Computed values

crystal & symmetry & theory & result \\
\hline
In$_2$PtYb & No. 63 & r²SCAN & mean atoms-in-molecules (AIM) basin volume for Yb 17.3 Å3; mean atoms-in-molecules (AIM) basin volume for Pt 26.4 Å3; mean atoms-in-molecules (AIM) basin volume for In 22.7 Å3 \\
InAl2SnSe6 & C2/c & r2SCAN+rVV10 & mean atoms-in-molecules (AIM) basin volume for In 17.2 Å3; mean atoms-in-molecules (AIM) basin volume for Al 6.4 Å3; mean atoms-in-molecules (AIM) basin volume for Sn 19.8 Å3; mean atoms-in-molecules (AIM) basin volume for Se 34.0 Å3 \\